LDA predicts that magnesium aluminum oxide spinel (space group No. 227) (remark: doubtful: it includes the strain energy of another functional's geometry) has a ΔH$_{f}$ of -3.42 eV per atom. Experiment gives it a formation enthalpy of -2306.2 kJ/mol (298 K). r2SCAN predicts that tetragonal Pb$_{2}$SeTe (space group No. 123) (under an applied pressure of 1.5 GPa) has an atomic volume of 31.4 Å³ per atom.